DFT results

BaCa₂Br₆ in P3̄1m, #162 by WC → average electron effective mass 0.35 m_0
WMo₂Se₄Te₂ in Cm, #8, 2D sheet, 2 ML by DFT-LDA → average electron effective mass 0.55 m_0
Zn2SnGeO6 in R3 by DFT (r2SCAN) → average electron effective mass 0.23 m_0
CaSnTeO₆ in P312, #149 by DFT (r2SCAN) → average electron effective mass 0.42 m_0
Fr₅Br₄I in Immm, #71 by DFT (PBEsol) → average electron effective mass 0.32 m_0
Ga₂TeSe in C2/m, #12, 2D sheet, 1L by PBEsol+D3(BJ) → average electron effective mass 0.18 m_0
YLu3W4N12 in C2 by DFT (r2SCAN) → average electron effective mass 1.39 m_0
AcZnPO in P4/nmm, #129 by HISS → average electron effective mass 0.25 m_0